First-principles data

formula  space group  functional  D_calc [g/cm³]  signed distance to the hull of all other phases (positive above) [meV/atom]  atomisation energy per atom [eV per atom]
orthorhombic K₂₁Na₁₉Cl₄₀  #44  r2SCAN+rVV10  2.10  40  3.35